First-principles data

BaZnGe3 (I4mm) by GGA-PBEsol -> ΔHf -0.38 eV/atom
ZrTiSe2Te2 (Pm, monoclinic), free-standing 2D crystal, 1L by vdW-DF2 (remark: doubtful: it includes the strain energy of another functional's geometry) -> ΔHf -0.87 eV/atom
CaO2 (Pa-3, cubic) by SevenNet-l3i5 (machine-learned potential) -> ΔHf -1.94 eV/atom; vs observed: CaO2 (CaC2 type, I4/mmm): formation enthalpy -157.5 kcal/mol (298 K)
BaMgIn3Ga (P3m1, trigonal) by MACE-MPA-0 (machine-learned potential) -> ΔHf -0.28 eV/atom